DFT results

Q: What does PET-OMAD-S (machine-learned potential) give for cubic AlCu2Ti (space group Fm-3m) (biaxial ε∥ = +1%, (110) plane)?
A: The elastic strain energy is 2.011 meV atom⁻¹ and the avg. in-plane stress (+ = tension) is 2.395 GPa.

Q: What does PET-MAD-S 1.6 (machine-learned potential) give for tetragonal B7NP6 (space group I-4m2) ([001] axis strained uniaxially by -3.6%)?
A: The elastic strain energy is 14.73 meV atom⁻¹ and the uniaxial stress (tension positive) is -11.68 GPa.

Q: What does r²SCAN+D3(BJ)-ATM give for wurtzite GaP (space group P63mc) (-0.75% biaxial strain in the (10-10) plane)?
A: The elastic strain energy is 1.432 meV atom⁻¹ and the avg. in-plane stress (+ = tension) is -1.541 GPa.

Q: What does Tersoff (force field) give for Ge7Si (space group Cm) (+2.25% shear strain between [100] and [010])?
A: The elastic strain energy is 1.746 meV atom⁻¹ and the shear stress is 1.114 GPa.